Calculated properties

compound & symmetry & system & functional & result \\
\hline
YWN$_{3}$ & R3c & -2% uniaxial strain along [11-20] & PET-OMat-S+D3(BJ) (machine-learned potential) & strain energy per atom 3.023 meV/atom; axial stress under uniaxial loading (tensile positive) -4.199 GPa \\
Sr4GeTeI2 & P2/m & +1.5% uniaxial strain along [100] & r²SCAN & strain energy per atom 1.069 meV/atom; axial stress under uniaxial loading (tensile positive) 0.585 GPa \\
Ge$_{5}$Si$_{3}$ & Pm & +3.6% biaxial strain in the (001) plane & MACE-MPA-0 (machine-learned potential) & strain energy per atom 27.39 meV/atom; average in-plane normal stress (+ tensile, − compressive) 5.141 GPa \\
Mg$_{2}$CuAlSe$_{4}$ & I$\bar{4}$2m & +3% biaxial strain in the (100) plane & AM05 & strain energy per atom 7.303 meV/atom; average in-plane normal stress (+ tensile, − compressive) 1.623 GPa \\